compound & space group & theory & bulk modulus [GPa] \\
\hline
BaSrNb$_2$O$_6$ & No. 225 & DFT (r2SCAN) & 188 \\